First-principles data

Compound  Space group  Case  Functional  Mean Sc 2p3/2 core-level binding energy from core-hole calculations [eV]  ΔE_B of Sc 2p3/2 (max − min over sites) [eV]
Sc3Ir2  P-3m1  element: Sc  r2SCAN, with a core hole  398.48  0.02
Sc6Fe2Hg  Immm  -  r2SCAN, with a core hole  398.22  0.23